First-principles data

MgHgZnTe3 (P3m1) | PBEsol | formation energy -0.43 eV/atom
tetragonal TiSrO3 (I4/mcm, No. 140) | r2SCAN (remark: doubtful: it includes the strain energy of another functional's geometry) | formation energy -3.46 eV/atom [expt.: TiSrO3 (Pm-3m): formation enthalpy -400.9 kcal/mol (298 K)]
Pd2CaP2 (I4/mmm, No. 139) | PET-OMat-S (machine-learned potential) | formation energy -0.86 eV/atom
WPb2O5 (C2/m, No. 12) | PBE | formation energy -1.75 eV/atom